First-principles data

r²SCAN+rVV10 gives the reaction SiMe3(NHSiMe3) → hmds* + H* (by N-H scission, opening one of the surface's Si-O bonds; SiMe3(NHSiMe3) = hexamethyldisilazane) on methylated amorphous SiO2 with 2.8 × 10¹⁴ Si-CH3/cm² and 1.4 × 10¹⁴ OH/cm² (SiOCH model) (surface cell area 1.45 nm²) (remark: one patch of a glass that a learned potential made; the slab may have a lower form) a length of the new H-O bond in the product of 0.98 Å and a length of the new N-Si bond in the product of 1.73 Å.